First-principles data

According to DFT-PBEsol, a substitutional W impurity at the Si site (W_Si) in wurtz-stannite Cu2S4SiZn (sublattice concentration 1/4) (remark: doubtful: two programs disagree under PBEsol) has a maximum spin magnetic moment on a single atom of 0.963 Bohr magnetons.